| compound | space group | theory | remark | result |
|---|---|---|---|---|
| orthorhombic MgMn2O3 | Immm, #71 | PBEsol+SOC | not the ground state | density of states within about 0.4 eV of the Fermi energy 0.279 states/eV per atom; highest spin magnetic moment among all atomic sites 4.348 Bohr magnetons; max. abs. orbital moment on a single atom 0.001 Bohr magnetons |
| orthorhombic Sc2ZrIn | Pmmm, #47 | PBEsol | - | min. optical phonon freq. at Γ (imag. as negative) 96.45 cm^-1 |
| orthorhombic YBiOS2 | Ima2, #46 | PBEsol | - | ε(0) 59.2 |
| rhombohedral LaPd2Ga | R-3m, #166 | LDA | - | theoretical energy gap 0.00 eV |